Computed values

pristine GaN (10-10) facet, surface Ga atom (bonded to 3 N, and to O of the adsorbate; level with the adsorbate-free surface's top heavy atom; one of 2 alike) beside reacted RuO4 (split into O3Ru (on Ga and N) and O (on Ga)), 1.01 nm⁻² coverage
functional: HSE06 ΔSCF on r²SCAN+rVV10 geometries
remark: its lab check passed, but had no case like this; other products may be lower
EB(Ga 2p3/2) − EB(substrate Ga 2p3/2): 0.29 eV